Simulation summary

Task: estimate the one-shot HSE06 on r2SCAN+rVV10 orbitals and geometries result for a free-standing HfO₂ slab (parent phase: polar orthorhombic Pca21, orientation: (011), cation layers: 8) (polar axis c, with 3 × (O replaced by 2 F) on each face per 37 Å² cell) (remark: not checked against measurements; includes the effect of the field from its faces' net charge; rough, as the bare film leaves this phase).
Answer: energy change from the bare film (per O replaced by 2 F, taking up HF and giving off H2O, negative if favorable) -1.524 eV

Task: estimate the GGA-PBEsol result for N impurity in the Σ5 (001) twist GB of bcc Mo (one solute atom per 0.99 nm²) (remark: only its sign in r2SCAN was checked against measurements).
Answer: Rice-Wang change in the work of separation per solute atom (negative if embrittling) (solute at its most stable site on either fracture surface) -0.48 eV

Q: What does r2SCAN+rVV10 give for a (001)-oriented freestanding β-Ga₂O₃ (C2/m) film 6 cation layers thick (indexed on a 12.2 × 3.0 × 5.8 Å cell, 2×1 cell, with 4 H2O taken up on each face per 37 Å² cell) (remark: not checked against measurements; some molecules are loosely bound and turn easily; sensitive to the arrangement of H)?
A: The magnitude of the difference between its faces' vacuum levels is 0.00 eV and the change in ionisation energy from the bare film (from the bulk band edge, mean of both faces) is -2.35 eV.

Q: What does transition-state theory on ωB97M-V//r2SCAN+rVV10 give for the reaction O-H* + HfCp(NMe2)3 → O-Hf(C5H5)(NMe2)2* + HNMe2 (HfCp(NMe2)3 = (cyclopentadienyl)tris(dimethylamido)hafnium) at a full inhibitor layer of butanoic acid (bound by nPrCOOH + OH* → C4H7O2* + H2O; 3.4 per nm²), less one molecule per cell, on amorphous SiO₂ with 4.1 OH/nm² (1.45 nm² cell, gas at 10 Pa) (remark: not checked against measurements; from a constrained structure, not a true saddle; one patch of a glass that a learned potential made; the slab has a lower form; with estimated vibrations)?
A: The log10 of the rate constant of the reaction from the adsorbed state in s⁻¹ (250 °C) is 10.9, the log10 of the reverse rate constant in s⁻¹ (250 °C) is 3.2 and the log10 of the reaction probability per collision (250 °C) is 0.0.

Q: What does PBE0-D3(BJ) give for the gas-phase reaction AsEt2 → AsEt + Et?
A: The bond dissociation enthalpy at 298 K is 235.8 kJ/mol and the reaction entropy at 298 K and 1 bar is 187 J/(mol K).

Q: What does r²SCAN give for a freestanding 1.77 nm thick membrane with (001) surface orientation, made of niobium monoarsenide [I4₁md] (12 atomic layers, unlike faces with the top one Nb-terminated, with 8.3 O atoms/nm² adsorbed in an ordered layer on the top face) (remark: this method missed its lab check on elements' work functions)?
A: The work function (mean of the top and bottom faces) is 5.26 eV.

Task: estimate the r2SCAN with half a core hole result for an O atom (neighbours Zn at 1.91 Å (which has 4 O), Zn at 1.91 Å (4 O), In at 2.04 Å (5 O)) in amorphous oxide with a metal composition of In:Ga:Zn = 5:1:6 (defect-free, quenched sample 3, 1 eV broadening, energy scale calibrated to ZnO's measured peak) (remark: such values missed their lab check; a learned potential made the glass).
Answer: onset of the O K-edge absorption (where the cross-section reaches 0.25 Mb) 531.42 eV, centroid of the O K-edge absorption (over 528 to 548 eV) 538.60 eV, peak energy of the O K-edge absorption (1st of 2 peaks) 534.8 eV and peak energy of the O K-edge absorption (2nd of 2 peaks) 544.2 eV

Q: What does r2SCAN + T-matrix and Boltzmann transport give for an yttrium dopant on a gallium site in IGZO [R3m] (ordered model, neutral, 1e20 defects/cm³, averaged over directions) (remark: this method missed its lab check; the real, disordered material conducts heat much less well)?
A: The lattice thermal conductivity at 200 K is 37.3 W/(m K), the lattice thermal conductivity at 400 K is 15.9 W/(m K) and the lattice thermal conductivity at 600 K is 10.2 W/(m K).

Task: estimate the HSE06 on r2SCAN geometries result for an H atom (neighbours In at 1.86 Å (which has 4 O), Zn at 1.87 Å (3 O), Ga at 2.19 Å (3 O); nearest O at 2.68 and 2.73 Å) at an O vacancy holding one H (charge 0; as H on metal; the missing O was bonded to 2 In and 1 Ga; nearest metals Zn at 1.7 Å, Ga at 1.9 Å, In at 2.4 Å, In at 2.5 Å and In at 3.8 Å) in amorphous oxide with a metal composition of In:Ga:Zn = 1:2:1 (remark: not checked against measurements; a learned potential made the glass; it may ionize in a larger cell; this form is never the stable one in HSE06).
Answer: isotropic ¹H hyperfine coupling 35 MHz, principal ¹H hyperfine value (smallest in size) 22.2 MHz, principal ¹H hyperfine value (middle in size) 23.1 MHz and principal ¹H hyperfine value (largest in size) 59.7 MHz

Task: estimate the ωB97X-D3(BJ) result for gaseous Bi(SH)3⁺ (doublet, cation of: tris(sulfanyl)bismuth).
Answer: shortest Bi-S distance (center to ligand) 2.433 Å, longest Bi-S distance (center to ligand) 2.560 Å, smallest S-Bi-S angle 67 degrees and largest S-Bi-S angle 96 degrees

Task: estimate the r2SCAN+rVV10//rev-vdW-DF2 result for RuO₄* dissociation to RuO₃* + O* on Si/Ru(0001) with 11.8 Si atoms/nm² (1.02 nm² cell) (remark: the same calculation in rev-vdW-DF2 missed its lab check on clean surfaces' barriers; it may split as it lands; the layer has a lower arrangement that the search missed; the barrier may be too high, as the path starts above the reactants' lowest state; the saddle has no imaginary mode on a rigid slab; the surface itself rearranges; the layer rearranges into a lower form than its reference).
Answer: activation barrier from the adsorbed reactant 0.27 eV

Q: What does harmonic transition-state theory on rev-vdW-DF2 give for the reaction AlH(N(CH3)2)2* → AlH(N(CH3)2)* + N(CH3)2* on Al-terminated RuAl(100) (remark: this method missed its lab check on barriers)?
A: The log10 of the forward rate constant in s⁻¹ (200 °C) is 0.0, the log10 of the forward rate constant in s⁻¹ (300 °C) is 2.3, the log10 of the forward rate constant in s⁻¹ (400 °C) is 4.0, the log10 of the backward rate constant in s⁻¹ (300 °C, per site at unit coverages) is 9.3 and the log10 of the reaction probability per collision from the gas (300 °C) is 0.0.